First-principles data

At the r2SCAN meta-GGA level, MgBa2O2Cl2 (space group I4/mmm) shows a mean electron mass of 0.51 m_e. According to r2SCAN meta-GGA, Ir2RhW (space group Amm2) has a computed band gap with spin-orbit coupling of 0.00 eV.